Computed values

| formula | system | method | theoretical smallest valence-to-conduction band gap at the same k-point [eV] |
|---|---|---|---|
| CdS | (11-20) film, about 8 Å thick | HSE03 | 2.725 |